Y substituting for Hf in HfNb3O6 [R-3] (1 in 4) was studied in DD-RSH-CAM (remark: doubtful), where its cell spin magnetic moment equals 1 μ_B. The (010) surface of Lu2Pt [Pnma] (4.6 Å film) was studied in DFT (PBEsol), where its electronic DOS in a window of about ±0.4 eV centered on the Fermi energy equals 0.648 states/eV per atom. The (100) face of MnFeCoNi intermetallic [I4̄m2] (3.5 Å slab) was studied in HSEsol, where its electronic DOS in a window of about ±0.2 eV centered on the Fermi energy equals 0.162 states/eV per atom, its spin polarisation near the Fermi level equals 57.33 % and its highest spin magnetic moment among all atomic sites equals 4.215 μ_B. The (010) face of InAuZrTe₃ (indium gold zirconium telluride) [Cmcm] (7.5 Å slab) was studied in DFT (PBEsol), where its electronic DOS in a window of about ±0.2 eV centered on the Fermi energy equals 0.125 states/eV per atom.